Calculated properties

[DFT (r2SCAN)] YNiGa4 (Cmcm, orthorhombic): RMS atomic displacement (Y, a axis, 298 K) = 0.077 angstrom, root-mean-square displacement of yttrium atoms along b at 298 K = 0.076 angstrom, square root of the c-axis mean-square displacement (MSD) of Y at 298 K = 0.100 angstrom, RMS atomic displacement (Ni, a axis, 298 K) = 0.077 angstrom, root-mean-square displacement of nickel atoms along b at 298 K = 0.078 angstrom, square root of the c-axis mean-square displacement (MSD) of Ni at 298 K = 0.085 angstrom
[DFT (r2SCAN)] CrBON (Pmc2_1, orthorhombic): RMS atomic displacement (Cr, a axis, 298 K) = 0.055 angstrom, root-mean-square displacement of chromium atoms along b at 298 K = 0.051 angstrom, square root of the c-axis mean-square displacement (MSD) of Cr at 298 K = 0.077 angstrom, RMS atomic displacement (B, a axis, 298 K) = 0.066 angstrom, root-mean-square displacement of boron atoms along b at 298 K = 0.057 angstrom, square root of the c-axis mean-square displacement (MSD) of B at 298 K = 0.061 angstrom